DFT results

We ran ωB97M-V/SMD//B3LYP-D4 with no outer waters on aqueous [Zr(P2O7)(H2O)6] (square antiprismatic, singlet, ligand bound by 2 phosphoryl O; ligand, in any protonation state: pyrophosphate) and found that its q_IAO(Zr) is 1.79 e, its IAO fragment charge of the P₂O₇ ligand is -2.82 e, its mean IAO partial charge on the H₂O ligands is 0.17 e and its maximum hydrogen IAO charge is 0.443 e.